crystal	case	theory	remark	result
methyl-functionalized amorphous SiO<sub>2</sub> (model of SiOCH) with 2.8 Si-CH<sub>3</sub>/nm² and 1.4 OH/nm²	reaction O-H* + Ru(EtCp)2 → O-Ru(EtCp)* + EtCpH (Ru(EtCp)2 = bis(ethylcyclopentadienyl)ruthenium) at a full inhibitor layer of butanoic acid (bound by nPrCOOH + OH* → C4H7O2* + H2O; 0.7 per nm²), at a gas pressure of 10 Pa, in a 1.45 nm² simulation cell	transition-state theory on r2SCAN+rVV10	not checked against measurements; one patch of a glass that a learned potential made; the slab may have a lower form; with estimated vibrations	Arrhenius parameter E<sub>a</sub> for the rate constant from the adsorbed state at 250 °C 2.30 eV; log10 of the prefactor of the reaction from the adsorbed state in s⁻¹ at 250 °C 13.2; log10 of the rate constant from the adsorbed state in s⁻¹ at 250 °C -9.0; log10(k_−1/s⁻¹) for the reverse step at 250 °C 7.9; E<sub>a</sub>,des of the gaseous product at 250 °C (Arrhenius) 1.40 eV; log10 of the prefactor of desorption of the gaseous product in s⁻¹ at 250 °C 19.2
amorphous Si<sub>3</sub>N<sub>4</sub> film surface with NH<sub>2</sub> and NH site densities of 4.3 and 4.3 nm⁻², respectively	reaction MoF6 → MoF5* + F* at a full inhibitor layer of acetic acid (bound by AcOH + NH2* → C2H3O2* + NH3; 4.3 per nm²), at a gas pressure of 10 Pa, in a 1.16 nm² simulation cell	transition-state theory on r2SCAN+rVV10	not checked against measurements; from a constrained structure, not a true saddle; its edge-sharing tetrahedra may be unusually reactive; one patch of a glass that a learned potential made; the slab has a lower form; with estimated vibrations	Arrhenius parameter E<sub>a</sub> for the rate constant from the adsorbed state at 400 °C 0.31 eV; log10 of the prefactor of the reaction from the adsorbed state in s⁻¹ at 400 °C 11.0; log10 of the rate constant from the adsorbed state in s⁻¹ at 400 °C 8.7; log10(k_−1/s⁻¹) for the reverse step at 400 °C 6.4; lg(r<sub>f</sub> / s⁻¹) per site, reverse reaction excluded, T = 400 °C 0.9
amorphous Al2O3 with 7.2 OH per nm²	reaction [C8H17S]* + MoO2Cl2 → Cl* + [C8H17S]MoO2Cl at a full inhibitor layer of 1-octanethiol (bound by OctSH + OH* → C8H17S* + H2O; 4.5 per nm²), 1.11 nm² cell, gas at 10 Pa	transition-state theory on HSE06-D3(BJ)//r2SCAN+rVV10	not checked against measurements; from a constrained structure, not a true saddle; one patch of a glass that a learned potential made; the slab has a lower form; the top may be a constrained point on the way into the layer; with estimated vibrations	Arrhenius parameter E<sub>a</sub> for the rate constant from the adsorbed state at 400 °C 0.23 eV; log10 of the rate constant from the adsorbed state in s⁻¹ at 400 °C 10.5; log10(k_−1/s⁻¹) for the reverse step at 400 °C 6.2; log10 γ (γ = reaction probability per collision) at 400 °C -3.7
pristine Ru(0001)	reaction Ru(tmm)(CO)3 → Ru(tmm)(CO)2* + CO* (Ru(tmm)(CO)3 = tricarbonyl(trimethylenemethane)ruthenium) at a full inhibitor layer of butylphosphonic acid (bound by BuPO3H2 → PC4H10O3* + ½ H2; 5.7 per nm²), at a gas pressure of 10 Pa, in a 1.57 nm² simulation cell	transition-state theory on r2SCAN+rVV10	not checked against measurements; a structure isn't fully relaxed; a surface atom is drawn up, over an unknown barrier; from a constrained structure, not a true saddle; other bonds change too; the reference layer relaxed to a lower form; with estimated vibrations	Arrhenius parameter E<sub>a</sub> for the rate constant from the adsorbed state at 250 °C 6.23 eV; log10 of the prefactor of the reaction from the adsorbed state in s⁻¹ at 250 °C 12.5; log10 of the rate constant from the adsorbed state in s⁻¹ at 250 °C -47.5; log10 γ (γ = reaction probability per collision) at 250 °C -61.3
pristine Mo(110)	reaction [C4H9S]* + HfCl4 → Cl* + [C4H9S]HfCl3 at a full inhibitor layer of butanethiol (bound by BuSH → C4H9S* + ½ H2; 5.9 per nm²), at a gas pressure of 10 Pa, in a 1.54 nm² simulation cell	transition-state theory on r2SCAN+rVV10	not checked against measurements; from a constrained structure, not a true saddle; the top may be a constrained point on the way into the layer; with estimated vibrations	Arrhenius parameter E<sub>a</sub> for the rate constant from the adsorbed state at 250 °C 3.07 eV; log10 of the prefactor of the reaction from the adsorbed state in s⁻¹ at 250 °C 12.1; log10 of the rate constant from the adsorbed state in s⁻¹ at 250 °C -17.5; log10 γ (γ = reaction probability per collision) at 250 °C -31.7
bare W(110)	reaction SiMe3Cl → C3H8ClSi* + H* (by C-H scission; SiMe3Cl = chlorotrimethylsilane), 1.13 nm² cell, gas at 10 Pa	transition-state theory on r2SCAN+rVV10	this method missed its lab check on sticking probabilities; with estimated vibrations	Arrhenius parameter E<sub>a</sub> for the rate constant from the adsorbed state at 250 °C 0.43 eV; log10 of the prefactor of the reaction from the adsorbed state in s⁻¹ at 250 °C 12.2; log10 of the rate constant from the adsorbed state in s⁻¹ at 250 °C 8.1; log10(k_−1/s⁻¹) for the reverse step at 250 °C 0.0; log10 γ (γ = reaction probability per collision) at 250 °C -1.1
a-HfO<sub>2</sub> with an OH site density of 6.7 sites/nm²	reaction O-H* + Hf(MeCp)2Me(OMe) → O-Hf(MeCp)2Me* + MeOH (Hf(MeCp)2Me(OMe) = methoxo(methyl)bis(methylcyclopentadienyl)hafnium), at a gas pressure of 10 Pa, in a 1.19 nm² simulation cell	transition-state theory on ωB97M-V//r2SCAN+rVV10	r2SCAN+rVV10 missed its lab check on sticking probabilities; a lower path may exist; one patch of a glass that a learned potential made	Arrhenius parameter E<sub>a</sub> for the rate constant from the adsorbed state at 250 °C 0.94 eV; log10 of the rate constant from the adsorbed state in s⁻¹ at 250 °C 2.4; log10(k_−1/s⁻¹) for the reverse step at 250 °C 10.4; log10 γ (γ = reaction probability per collision) at 250 °C -2.4
bare Cu(111)	reaction [C2H3O2]* + Ru(EtCp)2 → EtCp* + [C2H3O2]Ru(EtCp)* (Ru(EtCp)2 = bis(ethylcyclopentadienyl)ruthenium) at a full inhibitor layer of acetic acid (bound by AcOH → C2H3O2* + ½ H2; 6.7 per nm²), 1.48 nm² cell, gas at 10 Pa	transition-state theory on optB88-vdW//r2SCAN+rVV10	not checked against measurements; a surface atom is drawn up, over an unknown barrier; from a constrained structure, not a true saddle; with estimated vibrations	Arrhenius parameter E<sub>a</sub> for the rate constant from the adsorbed state at 250 °C 4.10 eV; log10 of the rate constant from the adsorbed state in s⁻¹ at 250 °C -25.7; log10 γ (γ = reaction probability per collision) at 250 °C -38.6